DFT results

Q: What does r2SCAN+U give for CuNiVO<sub>4</sub> (copper nickel vanadium oxide) [Cmcm, #63]?
A: The net magnetic moment μ is 0.00 μB/atom.

Task: estimate the r²SCAN result for Pd<sub>10</sub>InGaAs<sub>2</sub> (palladium indium gallium arsenide) [P4/mmm, #123].
Answer: formation energy from the elements -0.52 eV atom⁻¹

Q: What does r2SCAN+U give for the (101) facet of MgNi<sub>2</sub>O<sub>4</sub> (magnesium nickel oxide) [Imma, #74] (on: anion)?
A: The H adsorption energy at an anion site is -2.12 eV.

Task: estimate the r2SCAN+rVV10 result for the (111) facet of Hg<sub>3</sub>ZnF<sub>4</sub> (mercury zinc fluoride) [P2<sub>1</sub>/c, #14].
Answer: semilocal ionization energy 6.48 eV and electron affinity χ from a semilocal functional 4.52 eV

Q: What does HSE06 give for Mg<sub>7</sub>Sn<sub>9</sub>F<sub>48</sub> (magnesium tin fluoride) [R-3, #148]?
A: The calculated electronic band gap is 4.03 eV.

Task: estimate the HSE06 result for NiO<sub>28</sub>PTi<sub>7</sub>V<sub>7</sub> [P1, #1] (remark: the magnetic order is undecided).
Answer: net magnetic moment μ 0.09 μB/atom

Q: What does SCAN give for interstitial H in GeO<sub>6</sub>Sr<sub>2</sub>Zr [I4/m, #87] (remark: in a cell of 20 atoms)?
A: The E<sub>bind</sub> (single H interstitial) is -2.70 eV and the ΔV on adding one H atom is 15.3 Å³.

Q: What does r2SCAN+rVV10 give for the (001) surface of Ni2V4MoO15 [C2/m]?
A: The semilocal ionization energy is 6.57 eV and the electron affinity χ from a semilocal functional is 4.75 eV.